Crystal & Case & Method & Remark & Result \\
\hline
reaction Mo(CH2CHCH2)Cp(CO)2* → Mo(cyclo[CCHCHCHCH])(CH2CHCH2)(CO)2* + H* on Mo(110) precovered with 9.1 NH per nm² & 1.75 nm² cell & harmonic transition-state theory on rev-vdW-DF2 & this method missed its lab check on clean surfaces' barriers; the layer has a lower arrangement that the search missed; the barrier may be too high, as the path starts above the reactants' lowest state; the layer rearranges into a higher form than its reference, and a lower one may exist; may be too fast, as any rise to the separated fragments isn't counted & log10 of the forward rate coefficient in s⁻¹ at 200 °C -11.2; log10 of the forward rate coefficient in s⁻¹ at 300 °C -6.9; log10 of the forward rate coefficient in s⁻¹ at 400 °C -3.9; log10 of the reactive sticking probability at 300 °C, assuming no blocking by the layer -1.1 \\
the reaction SiH3Cl* → SiH3* + Cl* on Si-terminated NbSi2(10-12) precovered with 5.2 I per nm² & 1.53 nm² cell & harmonic transition-state theory on RPBE//rev-vdW-DF2 & the saddle has no imaginary mode on a rigid slab; the surface itself rearranges; the layer rearranges into a higher form than its reference, and a lower one may exist; the reactant is unbound in this method, so this means little & log10 of the forward rate coefficient in s⁻¹ at 200 °C 5.1; log10 of the forward rate coefficient in s⁻¹ at 300 °C 6.1; log10 of the forward rate coefficient in s⁻¹ at 400 °C 6.8 \\
Rh(CH$_{2}$CHCH$_{2}$)$_{3}$* → Rh(CH$_{2}$CHCH$_{2}$)$_{2}$(CH$_{2}$CHCH)* + H* on Rh(111) with 5.1 × 10¹⁴ H atoms/cm² present beforehand & 1.57 nm² cell & harmonic transition-state theory on r2SCAN+rVV10//rev-vdW-DF2 & the same calculation in rev-vdW-DF2 missed its lab check on clean surfaces' barriers; the barrier may be far too high, as the path may not begin at the reactant's lowest pose; the barrier may be too low, as DFT didn't follow the whole path; the slab's lower magnetic state isn't used; may be too fast, as any rise to the separated fragments isn't counted & log10 of the forward rate coefficient in s⁻¹ at 200 °C 0.7; log10 of the forward rate coefficient in s⁻¹ at 300 °C 3.0; log10 of the forward rate coefficient in s⁻¹ at 400 °C 4.6 \\
Ir(cod)(a) + O(a) → Ir(cyclo[CH$_{2}$CH$_{2}$CHCHCH$_{2}$CHCHCH])(a) + OH(a) on the Ir(100) facet & cod: 1,5-cyclooctadiene & harmonic transition-state theory on r2SCAN+rVV10//rev-vdW-DF2 & the same calculation in rev-vdW-DF2 missed its lab check on barriers & log10(k$_{f}$/s⁻¹) at 200 °C, per site at unit coverages 2.7; log10(k$_{f}$/s⁻¹) at 300 °C, per site at unit coverages 4.5; log10(k$_{f}$/s⁻¹) at 400 °C, per site at unit coverages 5.8; log10 of the reverse rate constant in s⁻¹ at 300 °C, per site at unit coverages 2.8 \\
dissociation of adsorbed SiHCl$_{3}$ into SiHCl$_{2}$* and Cl* on Si-terminated MoSi$_{2}$(112) (tetragonal phase) bearing 4.0 PF$_{3}$ per nm² & 1.24 nm² cell & harmonic transition-state theory on rev-vdW-DF2 & this method missed its lab check on clean surfaces' barriers; an adsorbed state may be short-lived; the layer has a lower arrangement that the search missed; the search may have missed a lower arrangement of the layer; only an estimate, as no saddle converged & log10 of the forward rate coefficient in s⁻¹ at 200 °C 4.6; log10 of the forward rate coefficient in s⁻¹ at 300 °C 5.8; log10 of the forward rate coefficient in s⁻¹ at 400 °C 6.6 \\
bond-breaking step that turns adsorbed CH$_{2}$CHCHCH into adsorbed CHCHCHCH plus hydrogen adatom on Hf/N-terminated HfN(100) & - & harmonic transition-state theory on r2SCAN+rVV10//rev-vdW-DF2 & the same calculation in rev-vdW-DF2 missed its lab check on barriers & log10 of the forward rate coefficient in s⁻¹ at 200 °C 2.7; log10 of the forward rate coefficient in s⁻¹ at 300 °C 4.5; log10 of the forward rate coefficient in s⁻¹ at 400 °C 5.7; log10 of the reverse rate constant in s⁻¹ at 300 °C, per site at unit coverages 4.0 \\
the reaction CH3CH2OH* → CH2CH2OH* + H* on Ru(0001) precovered with 1.9 (Cp) per nm² & 1.59 nm² cell & harmonic transition-state theory on r2SCAN+rVV10//rev-vdW-DF2 & the same calculation in rev-vdW-DF2 missed its lab check on clean surfaces' barriers & log10 of the forward rate coefficient in s⁻¹ at 200 °C 6.1; log10 of the forward rate coefficient in s⁻¹ at 300 °C 7.2; log10 of the forward rate coefficient in s⁻¹ at 400 °C 7.9; log10 of the reverse rate constant in s⁻¹ at 300 °C, per site at unit coverages 3.9 \\
bond-breaking step that turns adsorbed H$_{2}$O into adsorbed OH plus hydrogen adatom on Al/Ru-terminated RuAl(110) & - & harmonic transition-state theory on rev-vdW-DF2 & this method missed its lab check on barriers & log10 of the forward rate coefficient in s⁻¹ at 200 °C 8.2; log10 of the forward rate coefficient in s⁻¹ at 300 °C 8.8; log10 of the forward rate coefficient in s⁻¹ at 400 °C 9.3; log10 of the reverse rate constant in s⁻¹ at 300 °C, per site at unit coverages 0.9; reactive sticking coefficient at 300 °C (log10) -1.7 \\
elementary step CH$_{3}$NC(CH$_{3}$)(O)NCH$_{3}$* → Me-amd* + O* on Co(0001) (Me-amd = N,N'-dimethylacetamidinate) & Me-amd: N,N'-dimethylacetamidinate & harmonic transition-state theory on rev-vdW-DF2 & this method missed its lab check on barriers & log10 of the forward rate coefficient in s⁻¹ at 200 °C 11.9; log10 of the forward rate coefficient in s⁻¹ at 300 °C 12.2; log10 of the forward rate coefficient in s⁻¹ at 400 °C 12.4; log10 of the reverse rate constant in s⁻¹ at 300 °C, per site at unit coverages -0.4 \\
the reaction AlCl3* → AlCl2* + Cl* on Al-terminated Al3Ti(110) precovered with 3.6 CH3CH(CH3)O per nm² & 1.4 nm² cell & harmonic transition-state theory on optB88-vdW//rev-vdW-DF2 & the same calculation in rev-vdW-DF2 missed its lab check on clean surfaces' barriers; the layer rearranges into a higher form than its reference, and a lower one may exist; an adsorbed state may be short-lived; no saddle was found on the path; may be too fast, as any rise to the separated fragments isn't counted & log10 of the forward rate coefficient in s⁻¹ at 200 °C 10.9; log10 of the forward rate coefficient in s⁻¹ at 300 °C 11.3; log10 of the forward rate coefficient in s⁻¹ at 400 °C 11.6 \\
surface step CCHCHCHC* → CHCHCHC* + C* over Al/Cu-terminated θ-CuAl$_{2}$(101) & - & harmonic transition-state theory on r2SCAN+rVV10//rev-vdW-DF2 & the same calculation in rev-vdW-DF2 missed its lab check on barriers; the surface itself rearranges & log10 of the forward rate coefficient in s⁻¹ at 200 °C -1.5; log10 of the forward rate coefficient in s⁻¹ at 300 °C 1.1; log10 of the forward rate coefficient in s⁻¹ at 400 °C 2.9; log10 of the reverse rate constant in s⁻¹ at 300 °C, per site at unit coverages 6.5 \\
reaction Si2H6* → 2 SiH3* on Ni/Si-terminated NiSi(111) precovered with 0.6 iPr-dad per nm² & 1.54 nm² cell, iPr-dad: 1,4-diisopropyl-1,4-diazabutadiene & harmonic transition-state theory on RPBE//rev-vdW-DF2 & an adsorbed state may be short-lived; the reactant is unbound in this method, so this means little & log10 of the forward rate coefficient in s⁻¹ at 200 °C 6.7; log10 of the forward rate coefficient in s⁻¹ at 300 °C 7.8; log10 of the forward rate coefficient in s⁻¹ at 400 °C 8.5 \\
AlF$_{2}$I(ads) → AlFI(ads) + F(ads) on Al-terminated D023-ZrAl$_{3}$(110) & - & harmonic transition-state theory on optB88-vdW//rev-vdW-DF2 & the same calculation in rev-vdW-DF2 missed its lab check on barriers & log10 of the forward rate coefficient in s⁻¹ at 200 °C 7.8; log10 of the forward rate coefficient in s⁻¹ at 300 °C 8.7; log10 of the forward rate coefficient in s⁻¹ at 400 °C 9.4; log10 of the reverse rate constant in s⁻¹ at 300 °C, per site at unit coverages 10.8; reactive sticking coefficient at 300 °C (log10) 0.0 \\
reaction Ni(tmeda)Cl* + Al(C2H5)3Cl* → Ni(tmeda)(C2H5)Cl* + Al(C2H5)2Cl* on Al-terminated NiAl(100) & tmeda: tetramethylethylenediamine & harmonic transition-state theory on rev-vdW-DF2 & this method missed its lab check on barriers; close to its periodic image, so may depend on the cell's size; a much lower path may exist; only an estimate, as no saddle converged; further bonds break past the saddle & log10(k$_{f}$/s⁻¹) at 200 °C, per site at unit coverages -17.6; log10(k$_{f}$/s⁻¹) at 300 °C, per site at unit coverages -12.6; log10(k$_{f}$/s⁻¹) at 400 °C, per site at unit coverages -9.1 \\
reaction Sc(cyclo[CCHCHCHCH])CpCl* → ScCpCl* + cyclo[CCHCHCHCH]* on Al/Sc-terminated Al3Sc(111) & - & harmonic transition-state theory on optB88-vdW//rev-vdW-DF2 & the same calculation in rev-vdW-DF2 missed its lab check on barriers; an adsorbate's ring lies on the surface, and has nearly left its metal & log10 of the forward rate coefficient in s⁻¹ at 200 °C 5.8; log10 of the forward rate coefficient in s⁻¹ at 300 °C 7.0; log10 of the forward rate coefficient in s⁻¹ at 400 °C 7.9 \\
step in which adsorbed OC(O)CHC(O)O and adsorbed O react to give adsorbed OC(O)CC(O)O and adsorbed OH on Pt(111) & - & harmonic transition-state theory on optB88-vdW//rev-vdW-DF2 & the same calculation in rev-vdW-DF2 missed its lab check on barriers & log10(k$_{f}$/s⁻¹) at 200 °C, per site at unit coverages -2.0; log10(k$_{f}$/s⁻¹) at 300 °C, per site at unit coverages 0.7; log10(k$_{f}$/s⁻¹) at 400 °C, per site at unit coverages 2.6; log10 of the reverse rate constant in s⁻¹ at 300 °C, per site at unit coverages 1.1 \\
reaction SiF$_{2}$CH$_{3}$* → CH$_{3}$* + SiF$_{2}$* on Si/Ti-terminated C54-TiSi$_{2}$(131) (axes a < b < c) & - & harmonic transition-state theory on r2SCAN+rVV10//rev-vdW-DF2 & the same calculation in rev-vdW-DF2 missed its lab check on barriers & log10 of the forward rate coefficient in s⁻¹ at 200 °C 5.6; log10 of the forward rate coefficient in s⁻¹ at 300 °C 7.0; log10 of the forward rate coefficient in s⁻¹ at 400 °C 7.9; log10 of the reverse rate constant in s⁻¹ at 300 °C, per site at unit coverages 8.8 \\
dissociation step *CoH(PF$_{3}$)$_{4}$ → *CoH(PF$_{3}$)$_{3}$ + *PF$_{3}$ on the (110) facet of CoSi$_{2}$ terminated by both Co and Si & - & harmonic transition-state theory on rev-vdW-DF2 & this method missed its lab check on barriers & log10 of the forward rate coefficient in s⁻¹ at 200 °C -1.0; log10 of the forward rate coefficient in s⁻¹ at 300 °C 1.7; log10 of the forward rate coefficient in s⁻¹ at 400 °C 3.5; log10 of the reverse rate constant in s⁻¹ at 300 °C, per site at unit coverages -17.9; reactive sticking coefficient at 300 °C (log10) -11.6 \\
the reaction Al(CH3)3* → Al(CH3)2* + CH3* on Al/Ir-terminated IrAl(110) precovered with 9.8 F per nm² & 1.02 nm² cell & harmonic transition-state theory on RPBE//rev-vdW-DF2 & the surface itself rearranges; the layer rearranges into a higher form than its reference, and a lower one may exist; an adsorbed state may be short-lived; it may split as it lands; the layer has a lower arrangement that the search missed; the search may have missed a lower arrangement of the layer; may include a further rebuilding of the surface; an earlier saddle may be higher & log10 of the forward rate coefficient in s⁻¹ at 200 °C 11.6; log10 of the forward rate coefficient in s⁻¹ at 300 °C 11.8; log10 of the forward rate coefficient in s⁻¹ at 400 °C 11.9 \\
the reaction Si3H8* → SiH3SiH2SiH2* + H* on Si-terminated IrSi(011) (axes b < a < c) precovered with 4.4 PF3 per nm² & 1.57 nm² cell & harmonic transition-state theory on RPBE//rev-vdW-DF2 & the reactant is unbound in this method, so this means little & log10 of the forward rate coefficient in s⁻¹ at 200 °C -9.8; log10 of the forward rate coefficient in s⁻¹ at 300 °C -6.3; log10 of the forward rate coefficient in s⁻¹ at 400 °C -3.7 \\
the reaction WO2Cl2* → WO2Cl* + Cl* on Si-terminated tetragonal WSi2(112) precovered with 12.1 O per nm² & 1.24 nm² cell & harmonic transition-state theory on rev-vdW-DF2 & this method missed its lab check on clean surfaces' barriers; the surface itself rearranges; the layer rearranges into a higher form than its reference, and a lower one may exist; an adsorbed state may be short-lived; it may split as it lands; the saddle has no imaginary mode on a rigid slab; may include a further rebuilding of the surface; may be too fast, as any rise to the separated fragments isn't counted & log10 of the forward rate coefficient in s⁻¹ at 200 °C -0.2; log10 of the forward rate coefficient in s⁻¹ at 300 °C 2.0; log10 of the forward rate coefficient in s⁻¹ at 400 °C 3.5 \\
I-transfer step Al(CH$_{3}$CH(CH$_{2}$)CH$_{3}$)3* + CuI* → Al(CH$_{3}$CH(CH$_{2}$)CH$_{3}$)3I* + Cu* on Al/Cu-terminated η2-CuAl(001) (b < c < a axis setting) & - & harmonic transition-state theory on RPBE//rev-vdW-DF2 & a pose with a barely broken bond is lower; only an estimate, as no saddle converged & log10(k$_{f}$/s⁻¹) at 200 °C, per site at unit coverages -0.4; log10(k$_{f}$/s⁻¹) at 300 °C, per site at unit coverages 1.8; log10(k$_{f}$/s⁻¹) at 400 °C, per site at unit coverages 3.3 \\
*AlHI → *AlH + *I on Ni$_{2}$Al$_{3}$(10$\bar{1}$1) (Al-terminated) & - & harmonic transition-state theory on optB88-vdW//rev-vdW-DF2 & the same calculation in rev-vdW-DF2 missed its lab check on barriers; the saddle has no imaginary mode on a rigid slab & log10 of the forward rate coefficient in s⁻¹ at 200 °C 10.3; log10 of the forward rate coefficient in s⁻¹ at 300 °C 10.6; log10 of the forward rate coefficient in s⁻¹ at 400 °C 10.9; log10 of the reverse rate constant in s⁻¹ at 300 °C, per site at unit coverages 6.1 \\
Mo(NH$_{3}$)P(PF$_{3}$)$_{3}$* → Mo(NH$_{3}$)P(PF$_{3}$)$_{2}$* + PF$_{3}$* on the Mo/N-terminated β-Mo$_{2}$N(001) surface & - & harmonic transition-state theory on rev-vdW-DF2 & this method missed its lab check on barriers & log10 of the forward rate coefficient in s⁻¹ at 200 °C 4.6; log10 of the forward rate coefficient in s⁻¹ at 300 °C 6.3; log10 of the forward rate coefficient in s⁻¹ at 400 °C 7.5; log10 of the reverse rate constant in s⁻¹ at 300 °C, per site at unit coverages -3.5 \\
SiH$_{2}$Cl$_{2}$* → SiH$_{2}$Cl* + Cl* step on Si-terminated TaSi$_{2}$(10$\bar{1}$2) at a N(CH$_{3}$)$_{2}$ precoverage of 3.9 nm⁻² & 1.53 nm² cell & harmonic transition-state theory on RPBE//rev-vdW-DF2 & an adsorbed state may be short-lived; it may split as it lands; the layer rearranges into a higher form than its reference, and a lower one may exist; further bonds break past the saddle; the reactant is unbound in this method, so this means little & log10 of the forward rate coefficient in s⁻¹ at 200 °C -6.3; log10 of the forward rate coefficient in s⁻¹ at 300 °C -3.3; log10 of the forward rate coefficient in s⁻¹ at 400 °C -1.2 \\